Computed values

[r2SCAN] Ni3Rh4 (Cm, No. 8): minimum Ni–Ni interatomic distance = 2.53 angstrom, minimum Rh–Rh interatomic distance = 2.56 angstrom, shortest Ni–Rh bond length = 2.57 angstrom